| Compound | Symmetry | System | Theory | Remark | Orientationally averaged effective hole mass (harmonic average) [m0] |
|---|---|---|---|---|---|
| cubic spinel cadmium indium oxide | - | (110) biaxial strain, ε = +2.25% | GGA-PBE | doubtful | 2.243 |
| monoclinic potassium orthotungstate | No. 12 | at a pressure of 6 GPa | GGA-PBE | - | 3.907 |
| Pb2ZrSnO6 | Pmm2 | - | GGA-PBE | doubtful | 0.927 |
| Ag2TaNbO6 | R3 | +1.6% biaxial strain in the (11-20) plane | r²SCAN | doubtful | 1.902 |
| orthorhombic SrCaTi2O6 | No. 63 | - | GGA-PBE | doubtful | 1.669 |
| tetragonal Hf3ZrO8 | No. 111 | (001) biaxial strain, ε = +1% | LDA | doubtful | 1.634 |
| La2ScAlO6 | I4/m | +3% biaxial strain in the (001) plane | GGA-PBEsol | doubtful | 2.893 |
| InAlO3 | I4/mcm | - | revPBE | doubtful | 2.377 |